HSE06+D3 run on PtSe2Br2 (space group C2/m), sheet, 3 layers finished: calculated bandgap = 1.29 eV
DFT-HSE06 run on Sc2NiAs(010) slab (space group Amm2, orthorhombic), film thickness 3.7 Å finished: calculated bandgap = 0.00 eV